Calculated properties

r2SCAN+rVV10 run on GeSeBr (C2/m, monoclinic) finished: ⟨V_Bader⟩(Ge) = 16.4 Å3, ⟨V_Bader⟩(Se) = 35.7 Å3, ⟨V_Bader⟩(Br) = 38.5 Å3